| formula | symmetry | case | method | remark | saddle-point energy relative to the initial state [eV] |
|---|---|---|---|---|---|
| Al | Fm-3m | hop of a single Zr impurity into an adjacent Al vacancy, jump vector (0, 0.5, 0.5) in fractional coordinates, jump length 2.83 Å | PBEsol | not checked against measurements | 0.97 |
| W | Im-3m | hop of a single Ta impurity into an adjacent W vacancy, jump vector (0.5, 0.5, 0.5) in fractional coordinates, jump length 2.74 Å | RPBE | not checked against measurements | 1.53 |